{"compound": "V2MnSi", "space_group": "Ama2", "method": "r2SCAN", "mean atomic volume [Å³ per atom]": 12}
{"compound": "C2 Ga1 Si1 V4", "space_group": "P-6m2, No. 187", "method": "r2SCAN", "real part ε_1 of the complex permittivity for 633 nm light": 2.7, "imaginary part of the dielectric constant at a wavelength of 633 nm": 18}
{"compound": "Au2 Ca2 Sb1", "space_group": "Immm, No. 71", "method": "r2SCAN+rVV10", "remark": "metallic, and in good metals electrons carry most of the heat", "B/G": 4.91, "v_l [km/s]": 3.14, "v_t [km/s]": 1.26, "mean sound velocity v_m [km/s]": 1.42, "Debye temperature θ_D [K]": 146, "minimum lattice thermal conductivity [W/(m·K)]": 0.37}
{"compound": "La1 Np1 Rb2 Te4", "space_group": "P2/m, No. 10", "method": "r2SCAN+rVV10 shifted to the HSE06 gap", "static index of refraction (electronic only)": 2.43, "high-frequency dielectric constant ε_∞": 5.91, "n(589 nm)": 2.82, "birefringence Δn at long wavelengths": 0.219, "double refraction for 589 nm light": 0.582, "direct optical absorption onset E_onset at 1 μm⁻¹ [eV]": 2.17}
{"compound": "Pd6Bi2Te", "space_group": "Immm", "method": "r2SCAN", "small-sphere absorption in water over the 400–700 nm range [μm²/μm³]": 17, "small-sphere absorption in water over the 700–1350 nm range [μm²/μm³]": 7.2}
{"compound": "C1 Pd1 V3", "space_group": "C2/m, No. 12", "method": "r2SCAN", "magnetization M [Bohr magnetons per atom]": 0.0}
{"compound": "Fe1 O6 Po1 Y1", "space_group": "P-31c, No. 163", "method": "HSE06", "theoretical band gap E_g [eV]": 2.8}
{"compound": "Ca3WO5Cl2", "space_group": "Pnma", "method": "r2SCAN", "ΔH_f [eV/atom]": -3.0}
{"compound": "Ag1 Cu1 Se3 Ti1", "space_group": "P21/m, No. 11", "method": "r2SCAN", "ΔH_f [eV/atom]": -0.7}
{"compound": "Rb2BaP2O6", "space_group": "C2/m", "method": "r2SCAN", "Rb 4p electron count per atom (filled states)": 6.0, "occupied Rb 4p band center relative to the valence band maximum [eV]": -9.47, "Ba 5p electron count per atom (filled states)": 5.9, "occupied Ba 5p band center relative to the valence band maximum [eV]": -10.84, "P 3p electron count per atom (filled states)": 1.5, "occupied P 3p band center relative to the valence band maximum [eV]": -5.00}
{"compound": "MgNi4Ga8", "space_group": "I4/mmm", "method": "r2SCAN", "mean atomic volume [Å³ per atom]": 14}
{"compound": "Au1 O3 Y1", "space_group": "Pbcm, No. 57", "method": "r2SCAN+SOC", "spin splitting of the valence band [meV]": 0.00, "valence-band linear Rashba/Dresselhaus spin-splitting coefficient [eV Å]": 0.00, "CB spin splitting [meV]": 0.00, "spin-splitting coefficient α for conduction electrons [eV Å]": 0.00}
{"compound": "Nb1 O12 P3 Ti1", "space_group": "R3c, No. 161", "method": "r2SCAN shifted to the HSE06 gap", "direct optical absorption onset E_onset at 1 μm⁻¹ [eV]": 4.63, "theoretical absorption threshold measured from the band-gap energy [eV]": 0.09, "direct optical absorption onset E_onset at 10 μm⁻¹ [eV]": 4.82, "589 nm absorption coefficient due to k-conserving transitions [per μm]": 0.00, "ideal PCE at 0.5 μm absorber thickness (direct transitions only) [%]": 0.0}
{"compound": "Ca4Ag2Zn", "space_group": "R-3m", "method": "r2SCAN", "Ag 4d electron count per atom (filled states)": 9.9, "barycentre of the filled part of the Ag 4d band referenced to the Fermi energy [eV]": -5.01, "Zn 3d electron count per atom (filled states)": 10, "barycentre of the filled part of the Zn 3d band referenced to the Fermi energy [eV]": -7.13}
{"compound": "Ca3Te2Se", "space_group": "Immm", "method": "r2SCAN+rVV10", "EFG V_zz (Te) [×10²¹ V/m²]": 1.84, "Te quadrupolar asymmetry parameter η_Q": 0.51, "EFG V_zz (Se) [×10²¹ V/m²]": -2.26, "Se quadrupolar asymmetry parameter η_Q": 0.24}
{"compound": "Ru6 Sc5 W1", "space_group": "Cmmm, No. 65", "method": "r2SCAN", "interband part of Im ε(ω) at a photon energy of 0.5 eV": 39, "interband part of Im ε(ω) at a photon energy of 0.75 eV": 22, "interband part of Im ε(ω) at a photon energy of 1 eV": 8.7, "interband part of Im ε(ω) at a photon energy of 1.25 eV": 8.4, "interband part of Im ε(ω) at a photon energy of 1.5 eV": 17, "interband part of Im ε(ω) at a photon energy of 2 eV": 23}
{"compound": "Hf2 N2 Zr1", "space_group": "R-3m, No. 166", "method": "r2SCAN", "partial DOS of Hf 5d states at E_F per eV and Hf atom": 0.41, "partial DOS of Zr 4d states at E_F per eV and Zr atom": 0.27, "partial DOS of N 2p states at E_F per eV and N atom": 0.080}
{"compound": "Au2 Rh1 Ti1", "space_group": "P4/nmm, No. 129", "method": "r2SCAN", "interband part of Im ε(ω) at a photon energy of 3 eV": 23, "interband part of Im ε(ω) at a photon energy of 5 eV": 6.5}
{"compound": "ZrNi2Zn20", "space_group": "Fd-3m", "method": "r2SCAN", "electronic density of states at the Fermi level N(E_F) [per eV per atom]": 0.29}
{"compound": "SrMgPt2Si2", "space_group": "P-3m1", "method": "r2SCAN", "ΔH_f [eV/atom]": -0.9}
{"compound": "Ba1 Rh2 Sn3", "space_group": "Cmcm, No. 63", "method": "r2SCAN", "mean ε2 over 800–2500 nm (interband only, no Drude term)": 32}
{"compound": "C2H10O3S", "space_group": "P21/c, No. 14", "method": "HSE06", "theoretical direct gap E_g^dir [eV]": 6.54, "theoretical band gap with SOC [eV]": 6.43}
{"compound": "In2 Sr1 Y2", "space_group": "P4/mbm, No. 127", "method": "r2SCAN", "EFG V_zz (In) [×10²¹ V/m²]": -15.7, "In quadrupolar asymmetry parameter η_Q": 0.49, "absolute value of eQV_zz/h at the indium nucleus [MHz]": 294, "highest In NQR frequency [MHz]": 48.0}
{"compound": "Cu1 Fr1 S3", "space_group": "C2/c, No. 15", "method": "r2SCAN+rVV10", "electron band mass [m_e]": 0.91}